Computed values

HSE run on orthorhombic ZrSnO₃ in Pbam finished: V/N = 14.3 Å³ per atom
HSE run on orthorhombic ordered CdSe₀.₅S₀.₅ in Pna2₁ finished: computed minimum direct band gap = 1.89 eV
r²SCAN run on orthorhombic Bi₃₁CrO₃₂Se₁₆ in Cmm2 finished: density ρ = 9.27 g/cc, ΔE vs. competing phases = 27 meV per atom, cohesion energy = 3.63 eV/atom
DD-r2SCANH with spin-orbit coupling run on G-La₂Si₂O₇ finished: computed band gap Eg = 8.50 eV
r²SCAN run on hexagonal ZrNiAl in P6̄2m finished: formation energy of the most stable exchange antisite pair = 1.41 eV
r2SCAN+rVV10 run on CsZnScS3 in Cmcm finished: computed band gap Eg = 2.42 eV
RPBE run on monoclinic Cu₂CdSnSe₃S(010) surface in Cm finished: adsorption energy of atomic hydrogen at the GGA-RPBE level = 0.40 eV
r²SCAN run on orthorhombic CaPd₃Si₂ in Imma finished: computed band gap Eg = 0.00 eV
r²SCAN run on SmPtSi in I41md, (110) surface finished: workfunction = 3.83 eV
r2SCAN+rVV10, against HSE06's band edges run on tetragonal Cd₄Te₂SeS in I4̄2m, H in an interstitial position finished: depth of the defect's deepest level from the nearer band edge = 0.05 eV, EC − ED = 0.05 eV, acceptor transition level relative to the valence band maximum = 1.33 eV, formation energy of interstitial H⁺ with the Fermi level at the valence band maximum = 0.49 eV
r²SCAN run on hexagonal Ti₅Ga₃Al(101̄0) surface in P6₃/mcm finished: surface energy γ = 1.70 J/m2
HSE run on orthorhombic Lu₃B₅O₁₂ in Pmna finished: total magnetic moment per atom = 0.00 Bohr magnetons per atom
RPA, on RPBE's structures run on monoclinic NiPtGe₂(011) surface in P2₁/m finished: E_ads(H) from the RPA = -0.30 eV, E_ads^RPA(CO) = -0.56 eV, RPA adsorption energy of H relative to that of CO = 0.26 eV
GGA-PBEsol run on La2C2Se in C2/c finished: V/N = 21.0 Å³ per atom
r²SCAN run on monoclinic Ga₇BN₈ in Cm finished: shear modulus G = 123 GPa, E-modulus = 309 GPa
r²SCAN run on tetragonal Ru₅Rh₄ in I4/mmm finished: compression modulus = 310 GPa